BaInTe2F (P4/mmm) by DFT-PBEsol → volume per atom 29 Å^3/atom
Au4Pd4Ge (gold palladium germanide) (I4/mmm, no. 139) by MACE-MPA-0 (machine-learned potential) (remark: without LO-TO splitting) → highest optical phonon frequency at Γ 162 cm-1
Ti3ZrBi2P2 (titanium zirconium bismuth phosphide) (P-6m2, no. 187), at 2.5 GPa by hybrid DFT (HSE06) → volume per atom 19 Å^3/atom
intermetallic NbCo4Pt (F-43m, no. 216) by hybrid DFT (HSE06) → calculated band-gap energy 0.0 eV
GaAlB2As4 (P1, no. 1) by DFT (r2SCAN) → CBM effective mass 0.20 m_e
Bi2Sb2Te3 (R-3m, no. 166) by r²SCAN+rVV10 → polycrystalline shear modulus in the Voigt-Reuss-Hill approximation 20.00 GPa, VRH Young's modulus 50.55 GPa, elastic constant C11 76.13 GPa, elastic constant C12 24.42 GPa, elastic constant C13 25.17 GPa, elastic constant C33 37.83 GPa
Sr2AuO2I (R-3m, no. 166) by DFT-PBEsol → elastic constant C33 81.35 GPa, elastic constant C44 13.80 GPa, Poisson's ratio (Voigt–Reuss–Hill average) 0.339, speed of sound (longitudinal, polycrystalline) 3.466 km/s, vt (polycrystal) 1.709 km/s, Debye temperature from elastic constants 197.4 K
NiGaSn2O6 (nickel gallium tin oxide) (R3, no. 146) by AM05 (remark: doubtful: it includes the strain energy of another functional's geometry) → heat of formation -1.3 eV per atom
Pd2Al (Pnma) by SG4 → DOS within ~0.4 eV of EF 0.375 states/eV per atom
intermetallic Ta2W3 (I4/mmm, no. 139) by HSEsol → calculated band-gap energy 0.0 eV
C9H5N (P-1, no. 2), +1.5% (010) biaxial strain by r²SCAN+rVV10 (remark: doubtful: the cell may not be fully relaxed) → CBM effective mass 2.25 m_e
intermetallic Sr2Cu2Al (R-3m, no. 166), +1.2% (0001) biaxial strain by r²SCAN+SOC → DOS within ~0.2 eV of EF 0.651 states/eV per atom, E_strained − E_unstrained 2.999 meV per atom, average in-plane normal stress (+ tensile, − compressive) 1.348 GPa